DFT results

amorphous InGaZnO4 (cooled at 270 K/ps), Ga atom (neighbours O at 1.83, 1.87, 1.89 and 1.90 Å; nearest metal Zn at 2.94 Å; 4.63 Å from the defect) at an O vacancy (charge +1; the missing O was bonded to 1 In, 1 Ga and 2 Zn; nearest metals Ga at 1.8 Å, In at 2.1 Å, Zn at 2.3 Å, Zn at 2.5 Å and In at 3.6 Å); r2SCAN (remark: a learned potential made the glass; this form is never the stable one in HSE06); s contribution to the local spin moment in the PAW sphere: 0.003 electrons; p-projected spin density integrated over the atomic PAW sphere: 0.004 electrons; on-site d spin population (PAW sphere): 0.001 electrons